First-principles data

Crystal  Case  Method  Remark  Result
neutral F atom interacting with a neutral W atom in vacuum  pair energy minus the sum of the isolated-atom energies, lowest state found  scalar-relativistic ωB97M-V  not checked against measurements; lacks spin-orbit coupling, which matters here  V(r = 0.8 Å) 164.1 eV; V(r = 0.9 Å) 95.32 eV; V(r = 1 Å) 55.20 eV; V(r = 1.1 Å) 31.00 eV; V(r = 1.2 Å) 16.06 eV; V(r = 1.3 Å) 6.892 eV
neutral Ca atom interacting with a neutral Sc atom in vacuum  pair energy minus the sum of the isolated-atom energies, lowest state found  scalar-relativistic MP2  not checked against measurements  V(r = 1.3 Å) 28.40 eV; V(r = 1.4 Å) 19.86 eV; V(r = 1.5 Å) 14.06 eV; V(r = 1.6 Å) 10.11 eV; V(r = 1.8 Å) 5.370 eV; V(r = 2.4 Å) 2.350 eV